Relaxed structures from a DFT study of these cases:
- an O vacancy with 2 N in place of 2 O beside it near the interface of orthorhombic Hf0.5Zr0.5O2(100) on amorphous SiO2
- an O vacancy near the interface of orthorhombic Hf0.5Zr0.5O2(100) on amorphous SiO2

They can include metastable forms and reference structures, such as a clean host or a free molecule. Learned potentials proposed many of the starting structures, and made any amorphous part.

A periodic cell (Hf25N2O171Si37Zr25, charge +3, net moment 1 μB), relaxed in r2SCAN:
260
Lattice="11.3069 0 0 0.0483 11.343 0 0 0 25.8547" pbc="T T T"
O 11.172 10.271 0.02
O 2.802 5.99 0.053
O 6.731 1.087 0.169
O 4.693 7.794 0.235
O 9.296 1.909 0.319
O 0.31 6.758 0.285
O 7.146 8.813 0.282
O 2.431 10.853 0.325
O 4.839 4.157 0.433
Zr 2.428 1.845 0.945
Zr 9.087 4.134 0.947
Hf 1.038 4.943 0.916
Zr 4.601 5.93 1.226
Zr 11.311 8.595 1.156
Hf 3.638 9.534 1.342
Zr 6.857 10.727 1.269
Hf 10.481 0.613 1.419
Hf 5.899 2.811 1.361
Hf 8.215 7.419 1.386
O 8.81 10.731 1.726
O 4.261 1.583 1.796
O 10.897 3.707 1.846
O 6.54 6.239 1.838
O 1.942 8.439 1.751
O 7.69 3.343 2.441
O 2.024 3.43 2.447
O 0.956 1.094 2.464
O 9.921 7.944 2.541
O 5.369 10.137 2.481
O 3.226 5.615 2.614
O 8.865 5.642 2.589
O 11.064 10.237 2.681
O 6.516 1.053 2.755
O 4.178 7.974 2.755
O 0.706 6.17 2.914
O 5.302 3.997 3.049
O 7.504 8.681 3
O 3.042 10.735 3.026
O 9.805 1.615 3.118
Zr 0.27 2.867 3.618
Zr 7.046 5.132 3.644
Zr 2.412 7.333 3.609
Zr 4.675 0.58 3.679
Zr 9.284 9.713 3.707
Hf 7.982 1.846 4.02
Hf 3.437 4.102 3.993
Hf 10.303 6.327 3.995
Hf 5.689 8.604 4.024
Hf 1.255 10.915 3.995
O 3.501 2.009 4.474
O 10.353 4.267 4.523
O 5.844 6.554 4.495
O 1.272 8.82 4.481
O 8.109 11.122 4.546
O 0.522 1.304 5.047
O 7.318 3.585 5.076
O 2.773 5.834 5.09
O 9.589 8.117 5.055
O 5.081 10.371 5.081
O 1.691 3.575 5.243
O 8.489 5.855 5.232
O 6.175 1.326 5.334
O 3.966 8.104 5.33
O 10.742 10.406 5.285
O 4.689 4.271 5.723
O 0.213 6.556 5.7
O 6.986 8.845 5.728
O 2.496 11.103 5.722
O 9.187 2.039 5.778
Zr 2.323 1.823 6.295
Zr 9.13 4.114 6.3
Zr 4.594 6.355 6.292
Zr 0.088 8.649 6.265
Zr 6.885 10.926 6.303
Hf 10.383 0.656 6.624
Hf 1.372 5.154 6.636
Hf 8.157 7.44 6.593
Hf 3.676 9.708 6.638
Hf 5.88 2.922 6.664
O 6.461 6.258 7.117
O 4.157 1.776 7.237
O 10.968 4.006 7.196
O 1.918 8.636 7.181
O 8.7 10.868 7.214
O 0.841 1.147 7.614
O 7.646 3.47 7.736
O 3.141 5.684 7.671
O 9.91 7.987 7.657
O 5.443 10.264 7.734
O 8.827 5.72 7.873
O 4.278 8.016 7.91
O 11.044 10.232 7.873
O 6.557 1.187 7.988
O 2.01 3.409 7.958
O 0.758 6.32 8.33
O 5.261 4.005 8.426
O 7.543 8.581 8.365
O 3.096 10.868 8.395
O 9.793 1.796 8.453
Zr 6.974 5.263 8.91
Zr 2.49 7.447 8.87
Zr 9.243 9.755 8.908
Zr 4.769 0.681 8.975
Zr 0.198 2.918 8.967
Hf 1.246 10.851 9.146
Hf 10.25 6.473 9.215
Hf 7.955 1.971 9.35
Hf 3.446 4.056 9.339
Hf 5.732 8.74 9.28
O 5.73 6.686 9.67
O 1.273 8.8 9.796
O 10.433 4.456 9.93
O 8.338 11.311 10.037
O 0.666 1.234 10.125
O 3.594 1.988 10.078
O 2.742 5.828 10.216
O 9.67 8.19 10.275
O 7.319 3.735 10.413
O 8.443 6.008 10.414
O 10.747 10.395 10.442
O 5.058 10.489 10.408
O 6.234 1.472 10.626
O 1.648 3.512 10.646
O 3.821 8.245 10.585
O 7.033 9.031 10.94
O 4.695 4.354 11.044
O 0.191 6.716 11.075
O 2.262 10.862 11.075
O 9.179 2.245 11.162
Zr 4.476 6.434 11.426
Zr 2.181 1.554 11.541
Zr 9.029 4.317 11.539
Zr 0.168 8.776 11.535
Hf 9.991 0.455 11.701
Zr 6.837 11.025 11.708
Hf 1.201 5.198 11.81
Hf 8.21 7.588 11.819
Hf 5.895 3.073 12.081
Hf 3.711 9.736 12.064
O 6.38 6.435 12.15
O 0.255 1.463 12.621
O 10.853 3.995 12.555
O 8.502 11.171 12.696
N 3.015 5.765 12.834
O 9.824 8.271 12.825
O 3.447 0.634 12.997
O 8.755 5.846 13.017
O 6.062 1.3 13.119
O 4.615 7.867 13.108
O 10.979 10.34 13.057
O 7.387 3.866 13.222
N 2.032 9.067 13.214
O 5.314 10.359 13.214
O 1.837 3.194 13.319
Si 0.214 2.838 13.45
O 4.404 3.304 13.502
O 7.293 8.335 13.519
Si 6.085 7.316 13.564
O 0.788 5.943 13.715
Si 4.853 0.493 13.847
Si 10.186 9.291 14.056
Si 7.754 5.205 14.163
Si 3.101 3.402 14.426
Si 2.259 6.023 14.369
O 6.417 6.083 14.6
O 10.876 2.662 14.862
O 0.036 8.496 14.863
Si 1.626 8.728 14.913
O 2.796 4.77 15.229
O 2.491 7.386 15.19
O 9.091 9.655 15.17
O 4.811 0.668 15.455
O 2.838 2.221 15.49
O 8.604 4.988 15.5
O 0.246 0.302 15.933
Si 10.919 1.747 16.205
O 1.819 9.674 16.221
Si 4.099 1.805 16.425
O 9.397 7.354 16.434
O 4.982 3.178 16.542
O 9.386 1.542 16.639
Si 9.337 5.771 16.737
Si 9.196 8.951 16.658
O 10.744 5.008 17.002
Si 0.602 10.455 17.007
O 0.457 2.6 17.279
O 7.424 3.108 17.318
O 10.551 9.59 17.318
O 7.824 9.223 17.501
Si 5.974 3.637 17.757
O 3.676 1.364 17.918
Si 8.603 2.194 17.897
Si 11.028 3.809 18.08
O 6.045 5.217 18.134
O 8.595 5.569 18.135
O 1.057 11.095 18.423
O 9.68 3.121 18.693
O 7.962 1.005 18.766
Si 7.292 5.841 19.017
Si 7.104 8.96 18.962
O 5.502 2.815 19.06
O 0.69 4.321 19.233
O 5.485 9.116 19.217
O 7.314 7.411 19.322
Si 4.248 1.854 19.381
O 1.295 6.897 19.657
O 10.141 11.315 19.828
Si 0.373 10.893 19.894
Si 8.505 0.092 19.985
O 7.843 9.983 19.978
O 4.76 0.555 20.166
O 0.493 9.328 20.211
Si 1.114 5.419 20.302
O 3.265 2.644 20.416
O 7.412 5.062 20.417
O 3.07 8.739 20.41
Si 1.553 8.196 20.599
Si 4.679 8.81 20.611
O 2.527 5.058 20.975
O 1.03 0.412 21.063
O 5.025 4.398 21.232
O 8.173 0.877 21.34
O 5.187 7.446 21.334
Si 3.524 3.899 21.444
O 11.321 5.514 21.503
Si 4.718 0.162 21.739
Si 6.547 4.606 21.695
O 5.034 9.925 21.734
O 1.161 7.786 22.137
O 7.191 3.238 22.239
O 3.287 0.458 22.384
Si 7.304 1.647 22.428
Si 1.698 0.638 22.506
O 5.834 0.989 22.559
Si 0.372 6.482 22.747
O 6.497 5.768 22.841
Si 5.441 6.995 22.864
O 3.373 3.64 23.049
O 1.372 2.102 23.134
O 4.031 6.561 23.547
O 1.234 10.907 23.638
O 1.507 5.825 23.711
O 10.375 6.737 23.658
O 8.133 1.439 23.811
O 6.023 8.206 23.799
Si 2.48 2.816 24.116
Si 2.695 6.648 24.431
O 2.27 8.22 24.812
O 3.29 1.714 24.974
Si 10.155 6.444 25.248
Si 1.125 11.092 25.224
Si 7.928 1.93 25.297
Si 5.747 8.725 25.283
O 1.85 3.554 25.491
O 10.642 4.779 25.514
O 7.412 3.426 25.663
O 5.161 10.185 25.715
O 0.598 1.214 25.784
O 8.614 5.914 25.821
O 9.666 8.002 25.844

A periodic cell (Hf25N2O171Si37Zr25, charge +4), relaxed in r2SCAN:
260
Lattice="11.3069 0 0 0.0483 11.343 0 0 0 25.8547" pbc="T T T"
O 9.64 7.988 0
O 11.146 10.284 0.035
O 6.691 1.068 0.139
O 2.825 6.016 0.132
O 4.902 7.667 0.225
O 9.266 1.853 0.256
O 0.287 6.761 0.312
O 7.221 8.835 0.279
O 4.835 4.095 0.4
O 2.408 10.922 0.376
Zr 2.413 1.831 0.917
Zr 9.085 4.097 0.894
Hf 1.056 4.949 0.863
Hf 3.517 9.291 1.02
Zr 4.607 5.84 1.232
Zr 11.261 8.6 1.154
Zr 6.801 10.703 1.243
Hf 5.898 2.762 1.326
Hf 10.441 0.6 1.407
Hf 8.201 7.389 1.388
O 4.236 1.583 1.789
O 10.889 3.686 1.809
O 8.769 10.715 1.75
O 6.551 6.186 1.854
O 1.824 8.445 1.889
O 7.671 3.321 2.411
O 2.014 3.412 2.431
O 5.328 10.096 2.436
O 0.91 1.086 2.464
O 8.868 5.601 2.588
O 9.893 7.921 2.552
O 6.484 1.027 2.726
O 3.218 5.594 2.652
O 4.138 7.939 2.673
O 11.024 10.223 2.685
O 5.278 3.99 3.022
O 0.688 6.123 2.955
O 7.469 8.623 3.015
O 9.768 1.613 3.104
O 2.998 10.727 3.053
Zr 4.592 0.511 3.59
Zr 0.25 2.849 3.567
Zr 7.027 5.108 3.605
Zr 2.388 7.321 3.576
Zr 9.238 9.693 3.682
Hf 7.937 1.814 3.975
Hf 3.409 4.074 3.972
Hf 10.28 6.299 3.979
Hf 5.62 8.588 3.952
Hf 1.24 10.88 3.959
O 3.466 1.975 4.475
O 10.315 4.235 4.523
O 5.803 6.524 4.496
O 1.243 8.79 4.537
O 8.059 11.097 4.53
O 0.497 1.279 5.043
O 7.29 3.551 5.061
O 2.741 5.809 5.114
O 9.554 8.088 5.063
O 5.041 10.338 5.069
O 1.646 3.561 5.218
O 8.438 5.829 5.241
O 6.136 1.302 5.307
O 3.929 8.08 5.318
O 10.681 10.379 5.265
O 4.664 4.244 5.725
O 0.151 6.52 5.741
O 6.935 8.811 5.726
O 9.149 2.009 5.763
O 2.447 11.065 5.759
Zr 2.302 1.799 6.234
Zr 9.107 4.077 6.247
Zr 4.571 6.324 6.243
Zr 0.048 8.629 6.231
Zr 6.824 10.896 6.241
Hf 10.362 0.625 6.56
Hf 5.88 2.885 6.606
Hf 1.354 5.134 6.602
Hf 8.105 7.419 6.561
Hf 3.645 9.677 6.622
O 4.131 1.764 7.227
O 10.926 3.989 7.206
O 6.414 6.245 7.168
O 1.892 8.583 7.211
O 8.658 10.83 7.157
O 0.807 1.128 7.622
O 7.633 3.445 7.737
O 3.122 5.655 7.681
O 9.847 7.97 7.665
O 5.407 10.235 7.739
O 11.025 10.198 7.836
O 6.529 1.179 7.939
O 1.987 3.376 7.885
O 8.798 5.678 7.887
O 4.261 7.986 7.964
O 9.752 1.741 8.428
O 5.285 3.978 8.418
O 0.739 6.302 8.378
O 7.478 8.529 8.421
O 3.057 10.823 8.421
Zr 9.145 9.775 8.824
Zr 4.754 0.651 8.904
Zr 0.169 2.868 8.884
Zr 6.963 5.228 8.892
Zr 2.457 7.444 8.852
Hf 1.188 10.865 9.102
Hf 3.458 4.01 9.208
Hf 10.183 6.476 9.166
Hf 7.917 1.931 9.299
Hf 5.682 8.694 9.339
O 5.705 6.613 9.821
O 1.271 8.81 9.853
O 8.104 11.235 9.907
O 3.542 1.948 9.96
O 10.553 4.483 9.98
O 0.591 1.223 10.159
O 2.769 5.774 10.196
O 9.559 8.2 10.274
O 10.617 10.453 10.343
O 7.356 3.716 10.436
O 5.029 10.481 10.411
O 1.641 3.484 10.497
O 8.44 5.986 10.451
O 6.199 1.496 10.638
O 3.906 8.185 10.727
O 4.627 4.261 11.036
O 9.274 2.229 11.078
O 0.087 6.721 11.087
O 6.936 8.943 11.11
O 2.147 10.898 11.117
Zr 11.198 8.77 11.36
Zr 2.219 1.615 11.467
Zr 9.105 4.285 11.505
Hf 1.179 5.165 11.506
Zr 4.45 6.268 11.457
Hf 10.15 0.537 11.71
Zr 6.866 11.029 11.684
Hf 8.086 7.487 11.933
Hf 3.665 9.915 11.952
Hf 6.034 3.068 12.098
O 6.341 6.082 12.292
O 11.012 4.16 12.638
O 8.587 11.19 12.573
O 0.352 1.569 12.682
O 2.478 6.098 12.731
O 3.557 0.813 12.849
O 9.736 8.233 12.869
O 8.855 5.74 13.035
O 11.037 10.262 12.956
O 6.148 1.276 13.136
O 2.033 3.363 13.166
O 7.76 3.596 13.231
O 5.263 10.35 13.197
N 2.9 8.45 13.354
Si 0.433 2.973 13.464
O 4.638 3.455 13.514
O 7.144 7.947 13.715
Si 4.872 0.521 13.81
O 4.604 6.872 13.843
Si 6.21 6.681 13.852
Si 10.238 9.276 14.025
N 2.522 9.462 13.966
Si 8.146 4.871 14.249
Si 3.272 3.642 14.323
Si 3.012 6.592 14.256
O 6.752 5.518 14.814
O 0.178 8.546 14.78
O 11.255 2.839 14.928
O 3.057 5.099 14.932
O 9.11 9.61 15.105
O 4.689 0.728 15.398
O 2.902 2.522 15.42
O 9.126 4.848 15.507
O 2.375 7.361 15.547
Si 1.618 8.772 15.454
O 0.329 0.364 15.979
Si 11.135 1.887 16.235
Si 4.08 1.928 16.38
O 9.491 7.359 16.436
O 9.56 1.78 16.524
O 5.1 3.184 16.537
Si 9.086 8.934 16.62
Si 9.534 5.776 16.817
O 1.577 9.616 16.797
Si 0.343 10.622 17.213
O 10.956 5.159 17.274
O 0.639 2.705 17.353
O 7.516 3.064 17.395
O 7.651 9.111 17.359
O 10.289 9.748 17.357
O 3.583 1.482 17.849
Si 6.052 3.569 17.808
Si 8.782 2.215 17.879
O 8.593 5.543 18.072
Si 11.191 3.848 18.23
O 6.079 5.14 18.209
O 0.499 0.156 18.539
O 8.335 0.87 18.622
O 9.807 3.142 18.733
Si 6.995 8.897 18.87
O 5.543 2.679 19.049
Si 7.339 5.808 19.034
O 5.386 8.99 19.149
Si 4.183 1.859 19.349
O 7.333 7.386 19.282
O 0.798 4.246 19.46
O 1.293 6.876 19.689
O 7.681 9.988 19.831
O 0.66 9.396 19.877
Si 8.438 0.026 19.994
Si 0.235 10.93 20.038
O 4.562 0.495 20.095
O 3.275 2.708 20.401
Si 1.213 5.437 20.436
O 9.994 11.02 20.374
O 7.51 5.08 20.456
Si 1.533 8.236 20.542
O 3.077 8.699 20.489
Si 4.681 8.768 20.618
O 2.678 5.168 21.029
O 0.987 0.422 21.135
O 7.882 0.958 21.159
O 5.121 4.356 21.19
Si 3.606 3.935 21.448
O 5.218 7.426 21.351
Si 4.654 0.145 21.683
Si 6.608 4.629 21.722
O 0.169 5.539 21.671
O 5.11 9.936 21.663
O 0.929 8.018 22.04
O 7.236 3.276 22.315
O 3.247 0.345 22.401
Si 7.191 1.676 22.392
O 5.686 1.101 22.482
Si 1.686 0.63 22.558
Si 0.382 6.681 22.799
O 6.492 5.766 22.875
Si 5.463 7.017 22.897
O 3.43 3.664 23.047
O 1.421 2.12 23.14
O 8.036 1.339 23.748
O 4.072 6.703 23.659
O 10.335 6.793 23.669
O 1.184 10.915 23.671
O 1.56 6.294 23.829
O 6.163 8.224 23.754
Si 2.533 2.838 24.103
Si 2.79 6.967 24.633
O 3.319 1.727 24.972
Si 7.894 1.88 25.233
Si 10.142 6.443 25.244
O 2.615 8.489 25.173
Si 5.855 8.682 25.245
Si 1.104 11.104 25.248
O 1.863 3.575 25.454
O 10.646 4.781 25.477
O 7.412 3.388 25.613
O 5.181 10.108 25.643
O 0.569 1.232 25.787
O 8.605 5.892 25.82

A periodic cell (Hf25N2O171Si37Zr25, charge +4), relaxed in r2SCAN:
260
Lattice="11.3069 0 0 0.0483 11.343 0 0 0 25.8547" pbc="T T T"
O 11.147 10.272 0.023
O 6.693 1.06 0.133
O 2.828 6 0.124
O 4.904 7.654 0.217
O 9.267 1.856 0.262
O 0.289 6.754 0.3
O 7.223 8.825 0.262
O 4.832 4.084 0.389
O 2.409 10.908 0.36
Zr 2.408 1.821 0.911
Zr 9.083 4.095 0.892
Hf 1.055 4.941 0.856
Hf 3.52 9.279 1.009
Zr 11.261 8.591 1.146
Zr 4.61 5.827 1.228
Zr 6.798 10.69 1.231
Hf 5.896 2.755 1.322
Hf 10.441 0.592 1.397
Hf 8.2 7.384 1.375
O 8.767 10.711 1.739
O 4.233 1.575 1.777
O 10.889 3.68 1.801
O 6.554 6.178 1.842
O 1.827 8.437 1.872
O 7.669 3.313 2.407
O 2.012 3.403 2.422
O 5.32 10.088 2.418
O 0.909 1.079 2.451
O 9.889 7.916 2.54
O 3.213 5.586 2.64
O 8.868 5.596 2.577
O 6.48 1.018 2.722
O 4.136 7.932 2.666
O 11.022 10.216 2.675
O 0.686 6.119 2.939
O 5.275 3.991 3.008
O 7.466 8.625 2.998
O 2.995 10.722 3.041
O 9.768 1.604 3.097
Zr 4.588 0.503 3.583
Zr 0.245 2.842 3.56
Zr 7.027 5.104 3.598
Zr 2.385 7.314 3.567
Zr 9.236 9.689 3.671
Hf 5.62 8.584 3.943
Hf 7.936 1.808 3.969
Hf 3.408 4.067 3.963
Hf 10.28 6.294 3.967
Hf 1.238 10.873 3.95
O 3.467 1.971 4.467
O 10.314 4.231 4.509
O 5.804 6.521 4.481
O 1.239 8.786 4.521
O 8.064 11.093 4.525
O 0.496 1.274 5.034
O 9.553 8.085 5.049
O 7.289 3.548 5.051
O 2.738 5.802 5.099
O 5.042 10.334 5.058
O 1.649 3.553 5.214
O 8.441 5.827 5.229
O 6.142 1.296 5.31
O 3.934 8.073 5.314
O 10.68 10.377 5.26
O 4.668 4.244 5.707
O 0.153 6.518 5.723
O 6.938 8.812 5.714
O 2.449 11.064 5.744
O 9.149 2.006 5.756
Zr 2.293 1.793 6.229
Zr 9.107 4.076 6.239
Zr 4.574 6.315 6.235
Zr 0.04 8.626 6.221
Zr 6.838 10.89 6.239
Hf 10.359 0.625 6.56
Hf 5.883 2.887 6.599
Hf 1.347 5.13 6.588
Hf 8.11 7.418 6.554
Hf 3.646 9.675 6.609
O 6.415 6.25 7.15
O 4.127 1.777 7.216
O 10.929 3.98 7.177
O 1.888 8.58 7.184
O 8.665 10.83 7.166
O 0.804 1.131 7.616
O 7.634 3.444 7.725
O 3.112 5.655 7.663
O 9.85 7.966 7.653
O 5.407 10.24 7.725
O 11.029 10.196 7.836
O 6.529 1.183 7.944
O 1.972 3.381 7.905
O 8.791 5.691 7.876
O 4.247 7.994 7.971
O 9.758 1.743 8.43
O 5.273 3.991 8.4
O 0.721 6.302 8.356
O 7.491 8.549 8.406
O 3.055 10.836 8.393
Zr 2.424 7.443 8.822
Zr 9.175 9.761 8.838
Zr 4.745 0.665 8.882
Zr 0.147 2.901 8.899
Zr 6.971 5.226 8.884
Hf 1.187 10.891 9.092
Hf 3.446 4.012 9.203
Hf 10.18 6.457 9.175
Hf 7.928 1.936 9.301
Hf 5.698 8.701 9.31
O 5.756 6.641 9.784
O 1.29 8.822 9.842
O 10.41 4.444 9.885
O 8.15 11.244 9.922
O 3.542 1.97 9.956
O 0.595 1.257 10.157
O 2.76 5.785 10.178
O 9.609 8.178 10.265
O 7.35 3.713 10.427
O 10.657 10.442 10.366
O 5.023 10.503 10.389
O 8.395 6.005 10.469
O 6.208 1.481 10.63
O 1.645 3.543 10.577
O 3.942 8.21 10.75
O 4.67 4.249 11.017
O 2.203 10.961 11.044
O 9.254 2.232 11.111
O 0.141 6.675 11.122
O 6.941 8.966 11.086
Zr 4.453 6.255 11.393
Zr 11.252 8.739 11.388
Zr 2.213 1.653 11.465
Zr 9.103 4.3 11.496
Hf 10.149 0.534 11.712
Hf 1.354 5.248 11.69
Zr 6.882 11.022 11.678
Hf 3.67 9.912 11.859
Hf 8.043 7.511 11.966
Hf 6.023 3.023 12.083
O 6.159 6.313 12.464
O 11.009 4.207 12.619
O 8.589 11.19 12.59
O 0.361 1.607 12.671
N 2.777 6.229 12.83
O 9.694 8.297 12.83
O 2.007 8.717 12.767
O 3.51 0.739 12.873
O 8.792 5.771 13.014
O 11.029 10.306 12.981
O 6.124 1.225 13.128
O 5.252 10.296 13.148
O 7.677 3.646 13.23
O 1.991 3.453 13.264
Si 0.384 3.009 13.464
O 4.585 3.335 13.478
Si 4.854 0.45 13.798
O 7.229 8.054 13.789
N 2.44 9.343 13.787
Si 6.186 6.89 14.042
Si 10.18 9.323 14.005
Si 8.085 4.921 14.239
Si 3.286 3.542 14.375
Si 3.247 6.416 14.457
O 4.672 7.22 14.472
O 0.077 8.5 14.743
O 11.143 2.831 14.905
O 6.75 5.614 14.859
O 3.262 4.959 15.131
O 9.095 9.663 15.122
Si 1.543 8.71 15.314
O 4.691 0.631 15.394
O 2.873 2.387 15.417
O 2.309 7.325 15.41
O 9.114 4.864 15.462
O 0.322 0.371 15.932
Si 11.079 1.871 16.211
Si 4.069 1.818 16.379
O 9.474 7.37 16.429
O 9.518 1.701 16.539
O 5.063 3.101 16.506
Si 9.104 8.953 16.62
O 1.617 9.613 16.613
Si 9.502 5.781 16.783
Si 0.404 10.603 17.138
O 0.583 2.697 17.325
O 7.484 3.067 17.33
O 10.916 5.155 17.26
O 10.35 9.735 17.332
O 7.681 9.139 17.378
Si 6.014 3.543 17.761
O 3.59 1.391 17.857
Si 8.72 2.199 17.859
O 8.54 5.532 18.019
Si 11.138 3.838 18.21
O 6.027 5.116 18.16
O 0.667 0.079 18.478
O 8.196 0.896 18.629
O 9.753 3.129 18.705
Si 7.01 8.898 18.878
O 5.528 2.662 19.018
Si 7.289 5.787 18.983
O 7.287 7.363 19.245
O 5.404 9.028 19.164
Si 4.19 1.816 19.345
O 0.749 4.229 19.441
O 1.293 6.854 19.677
O 0.612 9.352 19.891
O 7.742 9.949 19.854
Si 8.441 0.027 19.97
Si 0.287 10.915 19.973
O 4.605 0.478 20.115
O 10.042 11.125 20.206
O 3.264 2.664 20.381
O 7.472 5.051 20.4
Si 1.195 5.412 20.415
Si 1.531 8.214 20.532
O 3.069 8.703 20.451
Si 4.674 8.77 20.615
O 2.663 5.124 20.991
O 1.022 0.379 21.105
O 7.928 0.895 21.199
O 5.104 4.313 21.175
O 5.197 7.414 21.335
Si 3.589 3.896 21.426
Si 4.669 0.132 21.705
Si 6.597 4.599 21.684
O 0.165 5.519 21.661
O 5.09 9.914 21.69
O 0.962 7.985 22.04
O 7.248 3.253 22.269
O 3.26 0.358 22.409
Si 7.215 1.655 22.393
Si 1.689 0.609 22.541
O 5.712 1.076 22.5
O 6.488 5.742 22.832
Si 0.392 6.655 22.793
Si 5.46 6.994 22.876
O 3.407 3.642 23.026
O 1.402 2.096 23.124
O 4.074 6.675 23.646
O 10.343 6.783 23.658
O 6.165 8.192 23.742
O 1.186 10.895 23.656
O 8.058 1.349 23.753
O 1.563 6.256 23.824
Si 2.512 2.82 24.088
Si 2.793 6.943 24.621
O 3.307 1.716 24.959
Si 7.897 1.88 25.237
Si 10.143 6.435 25.233
O 2.62 8.467 25.156
Si 5.856 8.665 25.229
Si 1.104 11.091 25.234
O 1.851 3.562 25.441
O 10.644 4.774 25.47
O 7.409 3.385 25.613
O 5.181 10.093 25.623
O 0.567 1.218 25.773
O 8.605 5.886 25.808
O 9.642 7.98 25.842
